Computed values

formula	symmetry	system	functional	remark	result
Cs3TlCd2Ti2O8	P-4	-	DFT-PBEsol	-	lowest photon energy hν with α ≥ 10 μm⁻¹ 3.563 eV; reflectivity R(λ = 589 nm) 14.07 %; index of refraction n for 589 nm light 2.201; Im(ñ) at 589 nm 0.000; index of refraction n for 193 nm light 2.036; Im(ñ) at 193 nm 1.264
PtY₃Mg₃Si₂	No. 189	neutral platinum-on-magnesium antisite, 27-atom supercell	DFT-HSE06	-	density of electronic states g(E) within roughly 0.4 eV on either side of the Fermi level 0.333 states/eV per atom
Ba2GeBi2	C2/m	-	DFT-PBEsol	without LO-TO splitting	highest Γ-point phonon frequency 171 cm-1
hexagonal GaYO₃	No. 185	substitutional hafnium on the yttrium site (site 1 of 2), 1-in-6 replacement	SevenNet-0 (machine-learned potential)	-	ΔE_sub 0.16 eV